Computed values

formula  space group  case  theory  remark  result  observed
SrB2PtO6  R-3  -  MACE-MPA-0 (machine-learned potential)  -  formation energy -2.16 eV atom⁻¹  -
CrPt4AuP  P4/mmm  on the lattice of CrPt4CoP  DFT-PBEsol  -  polycrystalline transverse sound velocity 2.211 km s⁻¹; θD from elastic constants 307.8 K  -
Ir7Ga3  C2/m  -  DFT-r2SCAN  doubtful: it includes the strain energy of another functional's geometry  formation energy -0.05 eV atom⁻¹  -
LaBi4ScO9  Cm  -  MACE-MPA-0 (machine-learned potential)  -  formation energy -2.05 eV atom⁻¹  -
HfTi7O16  P1  -  DFT-PBEsol  -  directional harmonic mean hole mass ⟨1/mh*⟩⁻¹ 1.535 m_e  -
CdPtF6  P-31c  -  DFT-PBEsol  -  theoretical smallest valence-to-conduction band gap at the same k-point 2.171 eV  -
tetragonal YNbO4  I41/a  -  evGW0@r²SCAN  -  theoretical smallest valence-to-conduction band gap at the same k-point 6.313 eV  YNbO4 (C2/c): optical gap 4.3 eV (luminescence excitation spectrum)
MnRh2WO8  P2/m  -  DFT-r2SCAN  -  volume per atom 10.5 Å³ per atom  -